Simulation summary

When a Cl atom (bonded to Hf, and to Hf of the surface) of intact adsorbed HfCl4 on hydroxylated m-HfO$_2$($\bar{1}$11) surface with terminal OH, bridging OH and H$_2$O coverages of 2.3, 2.3 and 2.3 nm⁻² (surface coverage 0.76 nm⁻²) is calculated with HSE06 ΔSCF on r2SCAN+rVV10 geometries (remark: not checked against measurements; a bond of the surface opens), the core-level Cl 2p3/2 binding-energy shift (relative to Cl bonded to Hf in gaseous HfCl4) is -2.14 eV.